Simulation summary

Within MACE-MPA-0 (machine-learned potential), monoclinic Cu2HgGeS2Te2 in C2 is found to have a Hill-averaged shear modulus GH of 17.55 GPa, a modulus of elasticity (Hill average) of 46.67 GPa, a Voigt-Reuss-Hill Poisson ratio ν_VRH of 0.329, a polycrystalline P-wave velocity of 3.395 km s⁻¹, a polycrystalline transverse sound velocity of 1.713 km s⁻¹ and a Debye temperature from elastic constants of 195.6 K.
Within PET-OMAD-S (machine-learned potential), Cd5ZnS2Te4 in P3m1 is found to have a lowest zone-centre optic mode frequency (negative when imaginary) of 18.70 cm-1.
C in Fd-3m was studied in r2SCAN (remark: without LO-TO splitting), where its highest optical phonon frequency at Γ equals 1323 cm-1. In experiments on it, the highest zone-centre phonon is 1332 cm⁻¹ (diamond, single crystal, T2g, Raman).
rhombohedral ordered GeSe0.5Te0.5 in R3m (uniaxially strained by +1.5% along [1-100]) was studied in HSE06, where its theoretical direct gap Eg,dir equals 1.477 eV.